Calculated properties

LiBSe₂ in I4̄2d, at 4.5 GPa by HSE → calculated band-gap energy 2.51 eV
cobalt monosilicide in Pnma, +1% uniaxial strain along [010] by SevenNet-0 (machine-learned potential) → strain energy E_s 0.335 meV/atom, σ_uniaxial (tensile > 0) 0.889 GPa
Ga₂HfMg in P4/mmm by MACE-MPA-0 (machine-learned potential) → stiffness matrix element C44 61.51 GPa, Poisson's ratio (Voigt–Reuss–Hill average) 0.245, aggregate compressional wave velocity V_P 4.508 km/s, S-wave velocity of the polycrystalline material 2.618 km/s, θ_D from elastic constants 330.9 K
FeCrTa₂ in Fm3̄m, +2% biaxial strain in the (001) plane by HSE (remark: without LO-TO splitting) → highest phonon wavenumber at q = 0 (without LO–TO splitting) 319 1/cm
HgCuAgGeSe₄ in I4̄, +0.5% biaxial strain in the (100) plane by PET-MAD-S 1.6+D3(BJ) (machine-learned potential) → strain energy E_s 0.159 meV/atom, mean in-plane stress (negative in compression) 0.221 GPa
wolframite indium tantalate by LDA → formation energy -2.73 eV per atom
PbRbCsBrI₃ in Imm2 by r²SCAN → mean electronic dielectric constant ε_∞ 3.732, long-wavelength index of refraction (isotropic average) 1.932
Ir₂Ru₂EuBaGe₄ in C222 by HSE → calculated band-gap energy 0.00 eV
In₂Te in Cmcm, +2% biaxial strain in the (100) plane by HISS+SOC → average DOS within approximately ±0.2 eV of the Fermi level 0.268 states/eV per atom, strain energy E_s 3.753 meV/atom, mean in-plane stress (negative in compression) 0.975 GPa
Sc₄SbTe₄ in C2/m by r²SCAN → average DOS within approximately ±0.2 eV of the Fermi level 0.349 states/eV per atom
Li₂SrSiTe₄ in I4̄2m, +2.4% biaxial strain in the (001) plane, other dimensions held by GGA-PBEsol → minimum optical phonon frequency ω_min at the Γ point (imaginary modes negative) 47.27 1/cm
La₃As₂Te in Immm by vdW-DF3-opt1 → atomic volume 30.2 Å^3/atom